Computed values

the first transition state in the aqueous oxidation of the Si-Si bond of Si(OSiH3)(SiH3)2-SiH3 (a cluster model of silicon under its native oxide) by HO2⁻ (3 further explicit waters, etchant at 1 mol/L, multistep oxidation; at this point: Si-O forms) was studied in ωB97M-V/SMD//B3LYP-D4, where its Wiberg bond order between the central Si and the leaving Si equals 0.94, its IAO atomic charge at the Si centre equals 0.48 e and its leaving Si atom charge (IAO) equals 0.43 e.

Within ωB97M-V/SMD//B3LYP-D4, the second transition state in the aqueous cleavage of the Si-Si bond of SiH2(OH)-Si(SiH3)2GeH3 (a cluster model of SiGe) by HF2⁻ (3 further explicit waters, etchant at 1 mol/L, associative path; at this point: Si-F forms, Si-O breaks and H transfer) is found to have a Wiberg bond order between the central Si and the leaving Si of 0.95, an IAO atomic charge at the Si centre of 0.88 e and a leaving Si atom charge (IAO) of -0.20 e.

Within ωB97M-V/SMD//B3LYP-D4, the first transition state in the aqueous oxidation of the Si-Si bond of Si(OH)3-SiH3 (a cluster model of silicon) by HO2⁻ (3 further explicit waters, etchant at 1 mol/L, multistep oxidation; at this point: Si-O forms) is found to have a Wiberg bond order between the central Si and the leaving Si of 0.87, an IAO atomic charge at the Si centre of 1.53 e, a leaving Si atom charge (IAO) of 0.25 e and a Wiberg bond order of the Si–O bond being formed of 0.24.

Within ωB97M-V/SMD//B3LYP-D4, the first transition state in the aqueous cleavage of the Si-Si bond of SiH3-SiH3 (a cluster model of silicon) by HF2⁻ with NH4⁺ (3 further explicit waters, etchant at 1 mol/L, its parts already together, associative path; at this point: Si-F forms) is found to have a Wiberg bond order between the central Si and the leaving Si of 0.93, an IAO atomic charge at the Si centre of 0.53 e, a leaving Si atom charge (IAO) of 0.28 e and a Wiberg bond order of the Si–F bond being formed of 0.16.

Within ωB97M-V/SMD//B3LYP-D4, the transition state in the aqueous cleavage of the Si-Si bond of Si(SiH3)2(OH)-SiH3 (a cluster model of silicon) by H3PO4 (3 further explicit waters, etchant at 1 mol/L, direct path with no adduct; at this point: Si-O forms, Si-Si breaks and H transfer) is found to have a Wiberg bond order between the central Si and the leaving Si of 0.07, an IAO atomic charge at the Si centre of 1.00 e, a leaving Si atom charge (IAO) of -0.26 e and a Wiberg bond order of the Si–O bond being formed of 0.65.

Within ωB97M-V/SMD//B3LYP-D4, the first transition state in the aqueous cleavage of the Si-Si bond of SiH2F-SiH3 (a cluster model of silicon) by HF (3 further explicit waters, etchant at 1 mol/L, associative path; at this point: Si-F forms) is found to have a Wiberg bond order between the central Si and the leaving Si of 0.98, an IAO atomic charge at the Si centre of 0.91 e, a leaving Si atom charge (IAO) of 0.36 e and a Wiberg bond order of the Si–F bond being formed of 0.13.

Within ωB97M-V/SMD//B3LYP-D4, the intermediate in the aqueous oxidation of the Si-Si bond of SiH2(OH)-SiH3 (a cluster model of silicon) by HO2⁻ (3 further explicit waters, etchant at 1 mol/L, multistep oxidation; at this point: adduct) is found to have a Wiberg bond order between the central Si and the leaving Si of 0.94, an IAO atomic charge at the Si centre of 0.87 e and a leaving Si atom charge (IAO) of 0.31 e.

the first transition state in the aqueous oxidation of the Si-Si bond of SiH(OH)-SiH2 in the ring SiH(OH)(SiH2)3 (a cluster model of amorphous silicon) by HO2⁻ (3 further explicit waters, etchant at 1 mol/L, multistep oxidation; at this point: Si-O forms) was studied in ωB97M-V/SMD//B3LYP-D4, where its Wiberg bond order between the central Si and the leaving Si equals 0.93, its IAO atomic charge at the Si centre equals 0.75 e, its leaving Si atom charge (IAO) equals 0.16 e and its Wiberg bond order of the Si–O bond being formed equals 0.18.

the transition state in the aqueous cleavage of the Si-Si bond of SiH2(OH)-SiH2BH3⁻ (a cluster model of boron-doped silicon) by water (3 further explicit waters, in pure water, direct path with no adduct; at this point: Si-O forms, Si-Si breaks and 4 H transfers) was studied in ωB97M-V/SMD//B3LYP-D4, where its Wiberg bond order between the central Si and the leaving Si equals 0.31, its IAO atomic charge at the Si centre equals 1.22 e, its leaving Si atom charge (IAO) equals -0.22 e and its Wiberg bond order of the Si–O bond being formed equals 0.69.

the second transition state in the aqueous cleavage of the Si-Si bond of SiH2(OH)-SiH2OH (a cluster model of silicon) by F⁻ (3 further explicit waters, etchant at 1 mol/L, associative path; at this point: Si-Si breaks) was studied in ωB97M-V/SMD//B3LYP-D4, where its Wiberg bond order between the central Si and the leaving Si equals 0.30, its IAO atomic charge at the Si centre equals 1.33 e and its leaving Si atom charge (IAO) equals 0.27 e.

the first transition state in the aqueous oxidation of the Si-Si bond of SiH(SiH3)F-SiH3 (a cluster model of silicon) by H2O2 (3 further explicit waters, etchant at 1 mol/L, multistep oxidation; at this point: Si-O forms and H transfer) was studied in ωB97M-V/SMD//B3LYP-D4, where its Wiberg bond order between the central Si and the leaving Si equals 0.96, its IAO atomic charge at the Si centre equals 0.74 e, its leaving Si atom charge (IAO) equals 0.35 e and its Wiberg bond order of the Si–O bond being formed equals 0.36.

the second transition state in the aqueous cleavage of the Si-Si bond of Si(SiH3)2(OH)-SiH3 (a cluster model of silicon) by HF (2 further explicit waters, etchant at 1 mol/L, associative path; at this point: Si-Si breaks and 2 H transfers) was studied in ωB97M-V/SMD//B3LYP-D4, where its Wiberg bond order between the central Si and the leaving Si equals 0.09, its IAO atomic charge at the Si centre equals 1.09 e and its leaving Si atom charge (IAO) equals -0.24 e.

Within ωB97M-V/SMD//B3LYP-D4, the second intermediate in the aqueous cleavage of the Si-Si bond of SiH(GeH3)(SiH3)-SiH3 (a cluster model of SiGe) by OH⁻ (3 further explicit waters, etchant at 1 mol/L, associative path; at this point: with the bond broken and a new group on the center) is found to have a Wiberg bond order between the central Si and the leaving Si of 0.03, an IAO atomic charge at the Si centre of 0.69 e, a leaving Si atom charge (IAO) of -0.22 e and a Wiberg bond order (WBO) of the new silicon–oxygen bond of 0.74.

the first transition state in the aqueous cleavage of the Si-Si bond of Si(OH)-Si at a corner of a ten-atom cage cut from silicon and capped with H, as on a (111) face (a cluster model of silicon) by water (3 further explicit waters, in pure water, associative path; at this point: Si-O forms and H transfer) was studied in ωB97M-V/SMD//B3LYP-D4 (remark: the vibrations don't confirm a saddle), where its Wiberg bond order between the central Si and the leaving Si equals 0.51, its IAO atomic charge at the Si centre equals 0.87 e, its leaving Si atom charge (IAO) equals -0.15 e and its Wiberg bond order of the Si–O bond being formed equals 0.50.

Within ωB97M-V/SMD//B3LYP-D4, the first transition state in the aqueous oxidation of the Si-Si bond of SiH2(OH)-SiH3 (a cluster model of silicon) by peracetic acid (3 further explicit waters, etchant at 1 mol/L, multistep oxidation; at this point: Si-O forms and 2 H transfers) is found to have a Wiberg bond order between the central Si and the leaving Si of 0.95, an IAO atomic charge at the Si centre of 0.85 e, a leaving Si atom charge (IAO) of 0.33 e and a Wiberg bond order of the Si–O bond being formed of 0.36.

the first transition state in the aqueous cleavage of the Si-Si bond of SiH2(OH)-SiH2OH (a cluster model of silicon) by water (3 further explicit waters, in pure water, associative path; at this point: Si-O forms and 2 H transfers) was studied in ωB97M-V/SMD//B3LYP-D4, where its Wiberg bond order between the central Si and the leaving Si equals 0.90, its IAO atomic charge at the Si centre equals 0.90 e, its leaving Si atom charge (IAO) equals 0.74 e and its Wiberg bond order of the Si–O bond being formed equals 0.42.

the second transition state in the aqueous cleavage of the Si-Si bond of Si(SiH3)2F-SiH3 (a cluster model of silicon) by water (3 further explicit waters, in pure water, associative path; at this point: Si-Si breaks and 2 H transfers) was studied in ωB97M-V/SMD//B3LYP-D4, where its Wiberg bond order between the central Si and the leaving Si equals 0.06, its IAO atomic charge at the Si centre equals 1.10 e and its leaving Si atom charge (IAO) equals -0.24 e.

the third transition state in the aqueous oxidation of the Si-Si bond of Si(GeH3)(SiH3)(OH)-SiH3 (a cluster model of SiGe) by peracetic acid (3 further explicit waters, etchant at 1 mol/L, multistep oxidation; at this point: Si-O forms, Si-Si breaks, O-O breaks and 3 H transfers) was studied in ωB97M-V/SMD//B3LYP-D4, where its Wiberg bond order between the central Si and the leaving Si equals 0.77, its IAO atomic charge at the Si centre equals 0.77 e and its leaving Si atom charge (IAO) equals 0.36 e.

the transition state in the aqueous cleavage of the Si-Si bond of SiH2(SiH3)-SiH3 (a cluster model of silicon) by water (helped by H3PO4) (3 further explicit waters, etchant at 1 mol/L, direct path with no adduct; at this point: Si-O forms, Si-Si breaks and 3 H transfers) was studied in ωB97M-V/SMD//B3LYP-D4, where its Wiberg bond order between the central Si and the leaving Si equals 0.39, its IAO atomic charge at the Si centre equals 0.67 e, its leaving Si atom charge (IAO) equals -0.12 e and its Wiberg bond order of the Si–O bond being formed equals 0.53.

Within ωB97M-V/SMD//B3LYP-D4, the first transition state in the aqueous oxidation of the Si-Si bond of SiH2(OH)-SiH2PH2 (a cluster model of phosphorus-doped silicon) by HO2⁻ (3 further explicit waters, etchant at 1 mol/L, multistep oxidation; at this point: Si-O forms) is found to have a Wiberg bond order between the central Si and the leaving Si of 0.93, an IAO atomic charge at the Si centre of 0.88 e, a leaving Si atom charge (IAO) of 0.32 e and a Wiberg bond order of the Si–O bond being formed of 0.18.

the intermediate in the aqueous cleavage of the Si-Si bond of Si(SiH3)3-SiH3 (a cluster model of silicon) by F⁻ (3 further explicit waters, etchant at 1 mol/L, direct path with no adduct; at this point: with the bond broken and a new group on the center) was studied in ωB97M-V/SMD//B3LYP-D4, where its Wiberg bond order between the central Si and the leaving Si equals 0.06, its IAO atomic charge at the Si centre equals 0.47 e, its leaving Si atom charge (IAO) equals -0.22 e and its Wiberg bond order (WBO) of the new silicon–fluorine bond equals 0.51.

the second transition state in the aqueous cleavage of the Si-Si bond of Si(SiH3)(OH)F-SiH3 (a cluster model of silicon) by water (3 further explicit waters, in pure water, associative path; at this point: Si-Si breaks and 3 H transfers) was studied in ωB97M-V/SMD//B3LYP-D4, where its Wiberg bond order between the central Si and the leaving Si equals 0.07, its IAO atomic charge at the Si centre equals 1.56 e and its leaving Si atom charge (IAO) equals -0.29 e.

the first transition state in the aqueous oxidation of the Si-Si bond of Si(SiH3)(OH)2-SiH3 (a cluster model of silicon) by peracetic acid (3 further explicit waters, etchant at 1 mol/L, multistep oxidation; at this point: Si-O forms and 3 H transfers) was studied in ωB97M-V/SMD//B3LYP-D4, where its Wiberg bond order between the central Si and the leaving Si equals 0.87, its IAO atomic charge at the Si centre equals 1.10 e, its leaving Si atom charge (IAO) equals 0.29 e and its Wiberg bond order of the Si–O bond being formed equals 0.39.

the first transition state in the aqueous cleavage of the Si-Si bond of Si(SiH3)(OH)2-SiH3 (a cluster model of silicon) by two HF (3 further explicit waters, etchant at 1 mol/L, its parts already together, associative path; at this point: Si-F forms and 3 H transfers) was studied in ωB97M-V/SMD//B3LYP-D4, where its Wiberg bond order between the central Si and the leaving Si equals 0.92, its IAO atomic charge at the Si centre equals 1.10 e, its leaving Si atom charge (IAO) equals 0.33 e and its Wiberg bond order of the Si–F bond being formed equals 0.20.